First-principles data

With r2SCAN+rVV10, we obtain for Li₅Sr₂Al₅ (P-6m2) a formation energy of -0.2 eV/atom.
Calculations on In₂TeS₄ (I4/m) with r2SCAN yield a density of 4.31 g/cm³, an energy above competing phases of 47 meV/atom and a cohesive energy of 3.20 eV/atom.
Calculations on Na₄FeO₃ (Cc) with r2SCAN+U yield a largest atomic moment of 3.27 μB, a magnetisation of 0.00 T and a lead of parallel spins over the best other order of -7 meV per magnetic atom.
With LDA, we obtain for La4As3S (Cmmm) a volume of 27 Å³/atom.
With HSE06, we obtain for MnSnF₆ (R-3) a calculated least direct gap of 3.97 eV and a calculated band gap with spin-orbit coupling of 3.97 eV.
With r2SCAN, we obtain for GePN₃ (P2₁) a shear modulus of 95 GPa and a Young's modulus of 225 GPa.
Calculations on MgTa2O6 (Pbcn) with HSE06 yield a lattice thermal conductivity in its best direction at 300 K by the Boltzmann equation in HSE06 of 8.17 W/(m K).
With r2SCAN, we obtain for K₂LiGaF₆(111) surface (Fm-3m) an ionization potential of 7.2 eV.
With r2SCAN+rVV10, we obtain for KAu3In4 (P4/mmm) a volume of 25 Å³/atom.
With r2SCAN, we obtain for Ba2IrO3 (Immm) a shear modulus of 52 GPa and a Young's modulus of 134 GPa.
Calculations on CeRuC₂ (Amm2) with r2SCAN yield a bulk modulus of 155 GPa.
Calculations on ThWSi2 (Pnma) with Eliashberg theory (on r2SCAN's linear response, with PBEsol's spin-orbit correction) yield a Sommerfeld coefficient γ in r2SCAN, with any correction for spin-orbit coupling of 7.23 mJ/(mol K²), a superconducting temperature by anisotropic Eliashberg theory in r2SCAN, with any correction for spin-orbit coupling of 1.9 K, an electron-phonon coupling λ of 0.59, a superconducting temperature by isotropic Eliashberg theory in r2SCAN, with any correction for spin-orbit coupling of 1.8 K, a London penetration depth without defects in r2SCAN, with any correction for spin-orbit coupling of 100 nm and a coherence length without defects in r2SCAN, with any correction for spin-orbit coupling of 145 nm.